Calculated properties

With revPBE, we obtain for N substituting for O (next to 3 Ca and 3 Sr) in Sr2CaO3 [P-3m1] (under -2.4% of biaxial strain in the (0001) plane ({111} on the underlying cubic axes), 8.33% N) a net magnetic moment of the simulation cell (spin only) of 1 Bohr magnetons and a maximum spin magnetic moment on a single atom of 0.268 Bohr magnetons.